Formula; Space group; Case; Functional; Remark; Result
ordered Hf0.5Zr0.5O2; Pc; nearest-neighbor Y_Hf–La_Zr pair, polar orthorhombic phase, Hf and Zr in alternate (001) planes, charge -1, spin 1/2, about C1 symmetry, nucleus: La with 8 O at 2.27 to 2.84 Å, part of the defect, 2.33 Å from the atom with the most spin; PBEsol on HSE06 geometries; this charge is never the stable one; spin density integrated over the atom's Voronoi cell 0.035 electrons
4H-silicon carbide; -; nearest-neighbor O_C–Mg_Si pair, 4H polytype, charge -1, spin 1/2, on the hexagonal site of C and the quasi-cubic site of Si, about Cs symmetry, nucleus: Si with 4 C at 1.89 to 1.90 Å, 2.7 Å from the atom with the most spin; HSE06; -; "spin density integrated over the atom's Voronoi cell 0.060 electrons; s contribution to the site's PAW-sphere spin magnetisation 0.004 electrons; local p-channel spin population (PAW-sphere projection) 0.003 electrons; d-orbital spin population in the atom's PAW sphere 0.015 electrons"
disilicon dinitride oxide (Si2N2O); Cmc2_1; nearest-neighbor P_Si–C_N pair, charge +1, spin 1/2, about C1 symmetry, nucleus: C with 1 P at 1.73 Å and 2 Si at 1.83 to 1.84 Å, part of the defect and with the most spin; r²SCAN on HSE06 geometries; -; spin density integrated over the atom's Voronoi cell 0.768 electrons
ferroelectric orthorhombic hafnium oxide; -; nearest-neighbor Si_Hf–C_O pair, charge -1, spin 1/2, on the O site with 4 Hf at a mean 2.18 Å, about C1 symmetry, nucleus: Hf with 6 O at 2.04 to 2.25 Å and 1 C at 2.32 Å, 2.32 Å from the atom with the most spin; r²SCAN on HSE06 geometries; "this charge is never the stable one; the electron may be partly the host's own"; spin density integrated over the atom's Voronoi cell 0.044 electrons
HfSiO4; I41/amd; B on Si's site next to Y on Hf's site, charge -1, spin 1/2, about Cs symmetry, nucleus: Si with 4 O at 1.62 to 1.63 Å, 4.84 Å from the atom with the most spin; PBEsol on HSE06 geometries; -; spin density integrated over the atom's Voronoi cell 0.000 electrons
diamond cubic Si; Fd-3m; N on Si's site next to Se on Si's site, charge 0, spin 1/2, about C3v symmetry, nucleus: Si with 1 N at 1.83 Å and 3 Si at 2.36 to 2.43 Å, 4.62 Å from the atom with the most spin, mean of 3 alike; PBEsol on HSE06 geometries; "the cell is far too small for this state; sensitive to the k-mesh"; spin density integrated over the atom's Voronoi cell 0.019 electrons
zinc-blende indium phosphide; F-43m; nearest-neighbor Cd_In–Cd_In pair, charge -1, spin 1/2, about C2v symmetry, nucleus: In with 4 P at 2.55 to 2.57 Å, 6.4 Å from the atom with the most spin, mean of 2 alike; DD-PBE0 on HSE06 geometries; probably depends on the cell's size; spin density integrated over the atom's Voronoi cell 0.007 electrons
rutile germanium dioxide; -; Ga_Ge center, charge 0, spin 1/2, about Cs symmetry, nucleus: Ge with 6 O at 1.83 to 2.00 Å, 2.0 Å from the atom with the most spin; PBEsol on HSE06 geometries; -; spin density integrated over the atom's Voronoi cell -0.005 electrons
beta-silicon nitride; -; nearest-neighbor Si_N–Al_Si pair, charge +1, spin 1/2, on the N site with 3 Si at a mean 1.73 Å, about C1 symmetry, nucleus: N with 2 Si at 1.68 to 1.71 Å and 1 Al at 1.79 Å, 2.67 Å from the atom with the most spin; r²SCAN on HSE06 geometries; this charge is never the stable one; spin density integrated over the atom's Voronoi cell 0.101 electrons
α-quartz SiO2; P3221; Hf on Si's site next to P on Si's site, charge 0, spin 1/2, about C1 symmetry, nucleus: Si with 4 O at 1.61 to 1.62 Å, 3.04 Å from the atom with the most spin; PBEsol on HSE06 geometries; this charge is never the stable one; spin density integrated over the atom's Voronoi cell 0.015 electrons
θ-alumina; -; nearest-neighbor v_O–v_O pair, charge +1, spin 1/2, on the O site with 3 Al at a mean 1.83 Å and the O site with 3 Al at a mean 1.79 Å, about C1 symmetry, nucleus: Al with 2 O at 1.78 to 1.81 Å, with the most spin; HSE06; this charge is never the stable one; "spin density integrated over the atom's Voronoi cell 0.290 electrons; local p-channel spin population (PAW-sphere projection) 0.055 electrons; d-orbital spin population in the atom's PAW sphere 0.007 electrons"
zinc-blende GaAs; F-43m; Mn on Ga's site, charge 0, spin 2, about C3v symmetry, nucleus: Mn with 4 As at 2.50 to 2.52 Å, part of the defect and with the most spin; HSE06; -; "spin density integrated over the atom's Voronoi cell 4.612 electrons; s contribution to the site's PAW-sphere spin magnetisation 0.040 electrons; local p-channel spin population (PAW-sphere projection) 0.055 electrons; d-orbital spin population in the atom's PAW sphere 4.222 electrons"